## interstitial F in a stack of amorphous Ta2O5 between TiN(001) electrodes with 5.2 more O per nm², 2.0 Å from the electrode's outer plane at interface 1, 8.6×10¹³ per cm²
DFT-r2SCAN results
remark: one site in one model
Bader electrons gained by the electrode from the defect: -0.46
shortest bond length of the F atom, to Ti: 1.820 Å
Bader effective charge of the F atom (negative = electrons gained): -0.67 e